First-principles data

AFQMC on the volume (against r2SCAN) run on HgAl2S4 [I-4] finished: relative AFQMC correction to the equilibrium volume = -2.4 %